{"compound": "CdHfN2", "space_group": "P3m1", "method": "DD-r2SCANH with spin-orbit coupling", "calculated energy gap [eV]": 2.2}